Compound  Space group  Method  Elastic modulus C13 [GPa]  Elastic modulus C33 [GPa]  Elastic modulus C44 [GPa]  VRH Poisson's ratio
HgNa2GeS4  No. 121  GGA-PBEsol  29.35  62.01  0.74  0.430
As2SSe2  R-3m  rev-vdW-DF2  21.70  41.54  20.60  0.228